With PBEsol + Landauer transport, we obtain for H in the core of a Σ7 (0001) twist GB in hexagonal close-packed Ru (interstitial solute, areal density 2.26 nm⁻²) (remark: the same calculation in r2SCAN missed its lab check on pure metals' clean boundaries; may not be converged) a solute contribution to the specific grain boundary resistance of 0.014 fΩ m², a resistance–area product (RA) of 0.639 fΩ m², an average electron reflection coefficient of 51.7 % and a Landauer conductance per unit area of 0.8093 ×10¹⁵ S/m².
With PBEsol + Landauer transport, we obtain for interstitial O at the asymmetric 40.5° grain boundary (5 -14 3)/(-5 -13 6) (Σ23) in bcc Mo (site ranked 63 of 86 from the most stable by a learned potential, 0.66 solute atoms per nm²) (remark: the same calculation in r2SCAN missed its lab check on pure metals' clean boundaries; it moved off that site as it relaxed) a solute contribution to the specific grain boundary resistance of 0.077 fΩ m², a resistance–area product (RA) of 0.969 fΩ m², a mean electron reflection probability for incidence from the (5 1̄4 3) grain of 55.1 %, a mean electron reflection probability for incidence from the (5̄ 1̄3 6) grain of 54.6 % and a Landauer conductance per unit area of 0.5666 ×10¹⁵ S/m².
With PBEsol + Landauer transport, we obtain for the S-substituted Σ5 (210)[001] STGB (Ni site) of CsCl-type NiAl (5.45 solutes per nm² of boundary) (remark: the same calculation in r2SCAN missed its lab check on pure metals' clean boundaries; the solute changed the boundary's structure; may not be converged) a solute contribution to the specific grain boundary resistance of 0.928 fΩ m², a resistance–area product (RA) of 1.71 fΩ m², an average electron reflection coefficient of 63.6 % and a Landauer conductance per unit area of 0.3718 ×10¹⁵ S/m².
Calculations on Mn at the Σ11 STGB (boundary plane (113), tilt axis [11̄0]) in fcc Rh (Rh-site substitution, solute areal density 1.19 nm⁻²) with LDA + Landauer transport (remark: the same calculation in r2SCAN missed its lab check on pure metals' clean boundaries; what a magnetic solute adds depends strongly on the functional; may not be converged) yield a solute contribution to the specific grain boundary resistance of 0.026 fΩ m², a resistance–area product (RA) of 0.227 fΩ m², an average electron reflection coefficient of 34.8 % and a Landauer conductance per unit area of 1.534 ×10¹⁵ S/m².
With r²SCAN + Landauer transport, we obtain for P at the Σ5 (310)[001] symmetric tilt grain boundary in fcc Cu (Cu-site substitution, solute areal density 2.47 nm⁻²) (remark: this method missed its lab check on pure metals' clean boundaries; may not be converged) a solute contribution to the specific grain boundary resistance of 0.191 fΩ m², a resistance–area product (RA) of 0.344 fΩ m², an average electron reflection coefficient of 28.2 % and a Landauer conductance per unit area of 0.8212 ×10¹⁵ S/m².
With r²SCAN + Landauer transport, we obtain for the Al-doped Σ3 (112)[11̄0] symmetric tilt grain boundary of fcc Ir (Ir-site substitution, solute areal density 1.38 nm⁻²) (remark: this method missed its lab check on pure metals' clean boundaries; may not be converged) a solute contribution to the specific grain boundary resistance of 0.077 fΩ m², a resistance–area product (RA) of 0.652 fΩ m², an average electron reflection coefficient of 56.5 % and a Landauer conductance per unit area of 0.8667 ×10¹⁵ S/m².
Calculations on Co substituting for Al at the (101)[010] symmetric tilt grain boundary in θ-CuAl₂ (4.34 solutes per nm² of boundary) with PBEsol + Landauer transport (remark: the same calculation in r2SCAN missed its lab check on pure metals' clean boundaries; a lower structure of the clean boundary exists; what a magnetic solute adds depends strongly on the functional; the functionals differ on the solute's moment; may not be converged; its magnetic state is unsure) yield a solute contribution to the specific grain boundary resistance of 0.269 fΩ m², a resistance–area product (RA) of 0.906 fΩ m², an average electron reflection coefficient of 47.8 % and a Landauer conductance per unit area of 0.5277 ×10¹⁵ S/m².
Calculations on Al substituting for Sc at the asymmetric 35.4° grain boundary (1 -4 1)/(-11 -4 5) (Σ27) in L12 Al3Sc (3.76 antisite defects per nm², lowest-energy structure found) with PBEsol + Landauer transport (remark: the same calculation in r2SCAN missed its lab check on pure metals' clean boundaries; includes any change in the boundary's own structure) yield a solute contribution to the specific grain boundary resistance of -0.026 fΩ m².
Calculations on the Σ3 (112) symmetric tilt grain boundary about the [11̄0] axis in CsCl-type RuAl, with Zn substituting for Ru (4.59 solutes per nm² of boundary) with r²SCAN + Landauer transport (remark: this method missed its lab check on pure metals' clean boundaries; the solute changed the boundary's structure; may not be converged) yield a solute contribution to the specific grain boundary resistance of 1.01 fΩ m², a resistance–area product (RA) of 1.67 fΩ m², an average electron reflection coefficient of 69.5 % and a Landauer conductance per unit area of 0.4166 ×10¹⁵ S/m².
With r²SCAN + Landauer transport, we obtain for S substituting for Ti at the (011) twin boundary in C54 TiSi2 (0.88 solute atoms per nm², with a the shortest axis and c the longest) (remark: this method missed its lab check on pure metals' clean boundaries; may not be converged) a solute contribution to the specific grain boundary resistance of 0.329 fΩ m², a resistance–area product (RA) of 1.16 fΩ m², an average electron reflection coefficient of 41.5 % and a Landauer conductance per unit area of 0.3585 ×10¹⁵ S/m².